{"formula": "Sr2PtSn6", "sg": "#164", "case": "(0001) facet, 6.0 Å film", "xc": "HSE06", "remark": "doubtful", "density of states within about 0.2 eV of the Fermi energy [states/eV per atom]": 0.541}
{"formula": "Sr2MnTeO6", "sg": "I4/m", "case": "(100) surface, 8.4 Å film", "xc": "HSE06", "remark": "not the ground state", "net magnetic moment μ [μ_B/atom]": 0.37}
{"formula": "V3C", "sg": "#63", "xc": "HSE06", "remark": "doubtful: it includes the strain energy of another functional's geometry", "E_f [eV/atom]": -0.50}
{"formula": "CsKAgSb", "sg": "#40", "xc": "PET-OMat-S (machine-learned potential)", "cell volume per atom [Å³ per atom]": 40.1}
{"formula": "CuAlF6", "sg": "R-3", "xc": "PBEsol", "lowest zone-centre optic mode frequency (negative when imaginary) [cm^-1]": 157.0}
{"formula": "TaNbN", "sg": "P-3m1", "case": "(11-20) surface, 9.3 Å film", "xc": "MACE-MPA-0 (machine-learned potential)", "E_surf [J/m²]": 2.34}
{"formula": "Ti4VN4", "sg": "#87", "case": "substitutional Mn impurity at the vanadium site, 1 in 4", "xc": "MACE-MPA-0 (machine-learned potential)", "substitution energy E_sub [eV]": 1.15}
{"formula": "ZrSnS4", "sg": "C2/m", "xc": "r2SCAN+D3(BJ)", "remark": "doubtful: differences from other cells or methods may come from unequal k-meshes, smearings or other settings", "harmonic mean of the directional hole effective masses [m_e]": 0.773}
{"formula": "Zn6S5Se", "sg": "R3", "xc": "HSE06", "E_f [eV/atom]": -0.92}
{"formula": "KHS", "sg": "#26", "case": "(110) facet, 4.1 Å film", "xc": "PBEsol", "slab thickness d between the centres of the outermost atoms [Å]": 2.864, "minimum interatomic distance [Å]": 1.354}
{"formula": "Cd2HgS3", "sg": "#156", "case": "(11-20) facet, 4.1 Å film", "xc": "PBEsol", "IP [eV]": 5.79}
{"formula": "LaPdTl", "sg": "#157", "case": "neutral N interstitial defect, 27-atom cell", "xc": "r2SCAN+SOC", "density of states within about 0.4 eV of the Fermi energy [states/eV per atom]": 0.604}
{"formula": "HgZn7SeTe7", "sg": "#6", "case": "substitutional Bi impurity at the Te site (site 3 of 7), 1 in 14", "xc": "HSE06", "computed HOMO-LUMO gap [eV]": 0.000}
{"formula": "Sc5Ru4Ga", "sg": "P4/mmm", "case": "(101) surface, 9.4 Å film", "xc": "HISS", "computed VBM–CBM gap [eV]": 0.00}
{"formula": "Cr2TaNbC4", "sg": "#166", "case": "(11-20) facet, 6.1 Å film", "xc": "HSE06", "E_vac − EF [eV]": 4.19}
{"formula": "chalcopyrite CuBSe2", "sg": "I-42d", "xc": "HSE06", "computed largest energy gap near the Fermi level [eV]": 2.381, "computed HOMO-LUMO gap [eV]": 2.381}